crystal; system; theory; remark; result
an O vacancy with added 2 F near the interface of orthorhombic Hf0.5Zr0.5O2(100) on amorphous Al2O3; 0.0 Å into the amorphous Al2O3 from interface 1; HISS; "one site in one model; includes a wider rearrangement of the stack; involves a charge at which the stack's own anions bond to each other; the same calculation in HSE06 missed its lab check"; transition level above valence band of orthorhombic Hf0.5Zr0.5O2 (+2/0) 2.10 eV
V_O + N near the interface of o-Hf0.5Zr0.5O2(100) on amorphous SiO2; 0.3 Å from interface 1, on the orthorhombic Hf0.5Zr0.5O2 side; HSE06; "one site in one model; a metastable level; the passivant doesn't stay bonded at the defect; includes a wider rearrangement of the stack; this method missed its lab check"; transition level above valence band of orthorhombic Hf0.5Zr0.5O2 (+4/+3) 1.49 eV